Calculated properties

According to PBE0-D3(BJ)//ωB97X-D3(BJ), the ionizing collision of an electron with a free SiF<sub>2</sub>(OH)<sub>2</sub> molecule producing SiF(OH)<sub>2</sub> + F⁺ + 2e (remark: not checked against measurements) has a thermochemical threshold energy at 0 K of 24.20 eV. At the CCSD(T)//ωB97X-D3(BJ) level, dissociative electron capture by GeCl<sub>2</sub>(NH<sub>2</sub>)<sub>2</sub> in the gas phase giving GeCl<sub>2</sub>(NH<sub>2</sub>) + NH<sub>2</sub>⁻ (remark: not checked against measurements) shows a thermochemical threshold energy at 0 K of 3.00 eV. According to CCSD(T)//ωB97X-D3(BJ), dissociative ionization of gaseous GeH<sub>3</sub>(OH) to GeH<sub>3</sub>⁺ + OH + 2e⁻ by electron impact (remark: not checked against measurements) has a thermochemical threshold energy at 0 K of 12.25 eV. According to ωB97M-V//ωB97X-D3(BJ), the gas-phase dissociative ionization e⁻ + RuCpCl(CO)2 → RuCpCl(CO) + CO⁺ + 2 e⁻ (remark: not checked against measurements) has a thermochemical threshold energy at 0 K of 15.66 eV. According to r2SCAN-D4//ωB97X-D3(BJ), the gas-phase dissociative electron attachment e⁻ + acnac → CH3NCCHC(O)CH3 + CH3⁻ (parent molecule: the neutral radical of the 4-methylamino-3-penten-2-onato ligand) (remark: not checked against measurements) has a thermochemical threshold energy at 0 K of 1.65 eV. At the CCSD(T)//ωB97X-D3(BJ) level, the gas-phase dissociative ionization e⁻ + GaFCl2 → GaCl2⁺ + F + 2 e⁻ (remark: not checked against measurements) shows a thermochemical threshold energy at 0 K of 13.40 eV. According to B2GP-PLYP-D3(BJ)//ωB97X-D3(BJ), the gas-phase dissociative electron attachment e⁻ + InCl2(StBu) → InCl2⁻ + StBu (remark: not checked against measurements) has a thermochemical threshold energy at 0 K of -0.41 eV. At the ωB97M-V//ωB97X-D3(BJ) level, the gas-phase ion-pair formation e⁻ + RhCp(CO)(PH3) → RhCp(CO)⁻ + PH3⁺ + e⁻ (remark: not checked against measurements) shows a thermochemical threshold energy at 0 K of 10.30 eV.